DFT results

According to CCSD(T)//PBE0-D3(BJ), the gas-phase reaction GeH3(OEt) → GeH4 + MeCHO (remark: not checked against measurements) has a reaction enthalpy at 298 K of 80.5 kJ/mol.
At the DFT (r2SCAN) level, an In atom (bonded to 5 O; 3.45 Å from the defect) at interstitial H (charge -1; as H on metal; nearest metals Zn at 1.6 Å, Ga at 2.4 Å, Ga at 2.6 Å, Zn at 3.3 Å and Zn at 3.4 Å) in a-InGaZnO₄ (cooling rate 270 K/ps) (remark: such values missed their lab check, which had only other elements; a learned potential made the glass; usually not the lowest form at this charge; includes a lasting rearrangement of the glass) shows a quadrupole coupling C_Q of ¹¹⁵In of 339 MHz and a field-gradient asymmetry η of 0.20.